Simulation summary

At the r2SCAN on HSE06 geometries level, Ga_Al-S_N in wurtzite aluminum nitride (space group P6_3mc) (charge 0, spin 1/2, about Cs symmetry, nucleus: Al with 4 N at 1.89 to 1.92 Å, 2.64 Å from the atom with the most spin, mean of 2 alike) (remark: the isotropic part lacks core polarization) shows an isotropic ²⁷Al hyperfine coupling a of -4.12 MHz and an axial ²⁷Al hyperfine coupling b (A∥ = a + 2b) of 5.83 MHz.